When a Ga atom (neighbours O at 1.86, 1.86 and 1.86 Å; H at 1.54 Å; nearest metal Zn at 3.16 Å; 1.54 Å from the defect) at an O vacancy holding two H (charge 0; as two H on metals; the missing O was bonded to 2 In, 1 Ga and 1 Zn; nearest metals Zn at 2.0 Å, Ga at 2.4 Å, In at 2.5 Å, In at 2.5 Å and Ga at 3.3 Å) in amorphous InGaZnO4 of low density (4.75 g/cm³) is calculated with r²SCAN ΔSCF (remark: not checked against measurements; a learned potential made the glass), the core-level Ga 2p binding-energy shift (relative to its element's mean in the defect-free film) is -0.24 eV.
When a Ga atom (bonded to 3 N at 1.99 to 2.03 Å and 1 Al at 2.69 Å; 1.6 Å from the defect's centre; 0.7 Å into the GaN from the interface at the Ga face (0001) of GaN) at an O vacancy (charge 0; 0.8 Å into the amorphous Al2O3 from the interface at the Ga face (0001) of GaN) in a stack of Al2O3 layer on the (0001) surface of GaN is calculated with HSE06 ΔSCF (remark: atoms' shifts narrowly missed their lab check; one small model of the interface; the glass has partly ordered), the core-level Ga 2p binding-energy shift (relative to the mean line inside the GaN without the defect) is -0.43 eV.